First-principles data

formula  space group  method  lattice parameter a [Å]
CuSbSe  P2₁3, no. 198  DFT (PBEsol)  6.216